bixbyite indium oxide, Pt_In, +1 charge state on the S6 indium site, excluding phonon scattering by free carriers by PBEsol (partly with r²SCAN force constants) + T-matrix and Boltzmann transport (remark: the same calculation in r2SCAN missed its lab check on dopants that give free carriers; the defect's scattering is probably a little low) → threshold defect concentration (10% decrease in lattice thermal conductivity κ_lat, 300 K) 1.7e+20 cm^-3
PtS2 (top)/GaS (bottom) bilayer with antiparallel orientation and AbbA AcB stacking, registry given bottom first, anions in caps, strained to a shared lattice constant a by r²SCAN+rVV10 (remark: not checked against measurements) → energy with respect to the AbbA BaC stacking configuration 71.43 meV per unit cell, distance from the top atomic plane of the lower layer to the bottom atomic plane of the upper layer 3.765 Å, dipole potential step (upper vacuum relative to lower vacuum) -51.4 mV